Calculated properties

Calculations on Gd3YO4F4 (Cm) with hybrid DFT (HSE06) (remark: doubtful) yield an average electron effective mass of 1.19 m0.